DFT results

crystal  symmetry  functional  remark  mixing energy relative to CsKS and TlKS in the Pnma structure [meV atom⁻¹]
cesium thallium potassium sulfide CsTlK$_{2}$S$_{2}$  #31  SCAN  doubtful: the cell and its end members may not have kept one structure  5.761